Calculated properties

According to DFT-r2SCAN, orthorhombic Pca2_1 Hf0.5Zr0.5O2 with La and Ge on 12.5% and 6.25% of the cation sites and compensating V_O on 3.12% of the O sites (0 GPa, Hf13Zr13La4Ge2O62 quasirandom supercell, single configuration) (remark: not checked against measurements) has a lattice constant a of 5.296 Å, a lattice constant b of 5.143 Å and a lattice constant c of 5.167 Å.

According to HISS + one-dimensional multiphonon theory with HSE06 coupling, Cr on the Ga site in zinc-blende GaAs (F-43m) (total magnetization (μB): 3 for q = 0, 4 for q = -1) (remark: from an extrapolated curve; other routes probably dominate; such values missed their lab check badly, and real capture can be far faster) has a direct multiphonon capture cross-section at 300 K (hole capture at charge -1) of 3.9e-17 cm².

At the rev-vdW-DF2//r2SCAN+rVV10 level, SiMe3(NHSiMe3) adsorbed on bare Si(100), with buckled dimers (p(2×2)) (coverage 0.85 per nm², reacted: split into SiC3H9 (on Si) and SiC3H10N (on Si), 1 Si-N bond opened) (remark: the same calculation in r2SCAN+rVV10 missed its lab check; other products may be lower) shows a reactive adsorption energy from the gas (negative if exothermic) of -2.40 eV.

According to scalar-relativistic Hartree-Fock, a free pair of neutral rhodium and mercury atoms (lowest state found, impact parameter b = 0, vs. Ecm) (remark: not checked against measurements) has a distance of closest approach (at 1000 eV) of 0.747 Å and a distance of closest approach (at 3000 eV) of 0.548 Å.

According to DFT-r2SCAN, interstitial O in amorphous In-Ga oxide (In:Ga = 2:1) (at a site where it rests at charge 0 as a peroxide ion, with O bonded to In at 2.26 Å, In at 2.35 Å, and O bonded to Ga at 1.93 Å, In at 2.21 Å, In at 2.40 Å, Fermi level at the conduction band minimum, against ½O2) (remark: a learned potential made the glass; not checked against measurements, and a related check on crystals missed; one site in one model; includes a lasting rearrangement of the glass) has a formation energy (charge -2) of -1.06 eV.

According to DFT-PBEsol, wurtzite AlN doped with Ca on 18.8% of cation sites and charge-compensated by vacancies on 6.25% of the N sites (0 GPa, Al39Ca9N45 quasirandom supercell, single configuration) (remark: the same calculation in r2SCAN+rVV10 missed its lab check) has an electromechanical coupling kt² of 6.2 %.

At the r2SCAN+rVV10 level, MoOCl4 adsorbed on diamond(100)-(2×1), with one H on each dimer atom (coverage 0.99 per nm², intact) (remark: the gap nearly closes, so it's sensitive to the cell and method) shows a shortest nonbonded distance from adsorbate Cl to surface H of 2.88 Å, a largest change in Mo-Cl bond length on adsorption of 0.033 Å and a largest change in Mo-O bond length on adsorption of -0.004 Å.

At the DFT-PBEsol level, perovskite SrTiO3 with 1 Hf for Ti in 4 formula units ((111) film clamped to the lattice of SrRuO3, space group P1, pseudocubic axes a ≤ b ≤ c, single domain at 0 K and fixed strain) (remark: the same calculation in r2SCAN+rVV10 missed its lab check; functionals disagree over twofold along one direction; for one orientation of the dopants; the cell is polar, so this may be a frozen ferroelectric's response; omits the quantum motion that keeps real SrTiO3 non-polar) shows a lowest principal static permittivity of 53.5, a middle principal static permittivity of 165 and a highest principal static permittivity of 191.

At the r2SCAN+rVV10 level, hydroxylated α-quartz SiO2(0001) with 9.7 geminal silanols per nm², after adsorption of 2.8 HCl per nm² (1.44 nm² slab cell) shows a number of broken back bonds in the cell of 0.0.

According to DFT-HSE06, interstitial N in wurtzite AlN (P63mc) (charge +2, spin 1/2, about C1 symmetry, nucleus: Al with 4 N at 1.82 to 1.93 Å, 1.93 Å from the atom with the most spin) has a quadrupole coupling eQVzz/h of ²⁷Al of 21.2 MHz, a field-gradient asymmetry η of 0.28, a net spin on the atom (in its Voronoi cell) of 0.009 electrons, a net s spin on the atom (in its PAW sphere) of 0.001 electrons, a net p spin on the atom (in its PAW sphere) of 0.002 electrons and a net d spin on the atom (in its PAW sphere) of 0.003 electrons.

At the HSE06-D3(BJ)//r2SCAN+rVV10 level, the reaction N-GaMe2* + NH2 → N-GaMe(CH2)* + NH3 (hydrogen abstraction by a radical; following N-H* + GaMe3 → N-GaMe2* + CH4; the grafted Ga is bonded to one N and one NH2 of the surface) on NH2/H-terminated GaN(10-10) (one NH2 per surface Ga, one H per surface N) (A_cell = 0.99 nm²) (remark: not checked against measurements) shows a reaction energy (from the separated reactants to the separated products) of -0.40 eV, a reaction energy (from the separated reactants to the separated products, at the best site found) of -0.46 eV, a reaction energy (from the separated reactants to the adsorbed products, before desorption) of -0.71 eV and a desorption energy of the gaseous product of 0.31 eV.

According to a collision-limit estimate on r2SCAN-D4//PBE0-D3(BJ), the gas-phase reaction Mo(PF3)6 → Mo(PF3)5 + PF3 (remark: not checked against measurements) has a log10 of an upper bound on the high-pressure rate constant in s⁻¹ (200 °C) of 0.5, a log10 of an upper bound on the high-pressure rate constant in s⁻¹ (300 °C) of 4.0 and a log10 of an upper bound on the high-pressure rate constant in s⁻¹ (400 °C) of 6.5.